Formula, Symmetry, Case, Theory, Result
MoTi2SiC4, P3m1, -, PET-OMat-S (machine-learned potential), formation enthalpy 0.02 eV atom⁻¹
HgSnSe, "Cmme, No. 67", P = 4.5 GPa, r2SCAN, a-axis length 5.780 angstrom; unit cell dimension b 5.912 angstrom; lattice parameter c 8.638 angstrom; theoretical density 8.962 g/cm^3; avg. NN distance r_NN 2.801 angstrom; distance from mercury to the closest atom in its first coordination shell 2.890 angstrom